At the PET-MAD-S 1.6 (machine-learned potential) level, Hf$_{12}$Ir$_{3}$Pt (Fm$\bar{3}$, No. 202) shows a max. Γ phonon freq. (computed cell) of 209.9 cm^-1 and an excess enthalpy over a mechanical mixture of Pm$\bar{3}$n Hf$_{3}$Pt and Pm$\bar{3}$n Hf$_{3}$Ir of -2.915 meV atom⁻¹.
At the WC level, ordered Hg$_{0.5}$Mg$_{0.25}$Zn$_{0.25}$Se (I$\bar{4}$, No. 82) shows a max. Γ phonon freq. (computed cell) of 297.9 cm^-1.
At the PET-OMat-S (machine-learned potential) level, ordered Pb$_{5}$MgTe$_{1.5}$Se$_{3}$S$_{1.5}$ (I4/mmm, No. 139) shows a max. Γ phonon freq. (computed cell) of 270.3 cm^-1.
According to SG4, KNa$_{2}$GaH$_{6}$ (Fm$\bar{3}$m, No. 225) has a max. Γ phonon freq. (computed cell) of 1608 cm^-1.
At the MACE-MPA-0 (machine-learned potential) level, Y$_{3}$ScGe$_{8}$ (C222, No. 21) shows a max. Γ phonon freq. (computed cell) of 225.5 cm^-1 and an excess enthalpy over a mechanical mixture of I41/amd YGe$_{2}$ and I41/amd ScGe$_{2}$ of 12.48 meV atom⁻¹.
At the SevenNet-0 (machine-learned potential) level, Al$_{3}$VO$_{6}$ (Cm, No. 8) shows a max. Γ phonon freq. (computed cell) of 743.3 cm^-1.
At the EAM (force field) level, Ti$_{2}$Cu$_{3}$NiAl$_{2}$ (Pn$\bar{3}$m, No. 224) shows a max. Γ phonon freq. (computed cell) of 299.8 cm^-1 and an excess enthalpy over a mechanical mixture of Fm$\bar{3}$m TiCu$_{2}$Al and Fm$\bar{3}$m TiNi$_{2}$Al of 0.864 meV atom⁻¹.
According to SevenNet-l3i5+D3(BJ) (machine-learned potential), ordered Mg$_{0.5}$Zn$_{0.5}$Na$_{2}$SiSe$_{4}$ (Amm2, No. 38) has a max. Γ phonon freq. (computed cell) of 433.5 cm^-1 and an excess enthalpy over a mechanical mixture of I$\bar{4}$2m MgNa$_{2}$SiSe$_{4}$ and I$\bar{4}$2m ZnNa$_{2}$SiSe$_{4}$ of 0.203 meV atom⁻¹.